Computed values

Compound  Space group  Case  Theory  Remark  Binding energy of interstitial O to the vacancy (positive if they attract, without zero-point energy) [eV]  Binding energy of interstitial O to the vacancy (positive if they attract, with zero-point energy from r2SCAN) [eV]
Ti2CN  I41/amd  O trapped at a vacancy of C, O next to 6 Ti, one N atom moved from its own site to a site of C  RPBE on rescaled r2SCAN geometries  not checked against measurements; the lowest interstitial has a host atom off its site, which may take a high barrier to reach; in the undisturbed crystal it would dissolve less, bind to vacancies much more strongly and perhaps move faster; the lone vacancy reconstructs, with one N atom moved from its own site to a site of C  4.82  4.82
Nb2N  P-31m  O trapped at a vacancy of Nb, O next to 5 Nb and 2 N  PBEsol on rescaled r2SCAN geometries  not checked against measurements  1.19  1.18